With ωB97M-V/SMD//B3LYP-D4 with no outer waters, we obtain for the [La(C2H3O2)2(H2O)5]⁺ cation in water (distorted capped square antiprismatic, singlet, ligand bound by 4 carboxyl O; ligand, in any protonation state: acetate) an intrinsic atomic orbital charge on La of 1.67 e, a mean intrinsic atomic orbital charge per acetate ligand of -0.68 e, a mean intrinsic atomic orbital charge per water ligand of 0.14 e and an intrinsic atomic orbital charge on the most positive H of 0.426 e.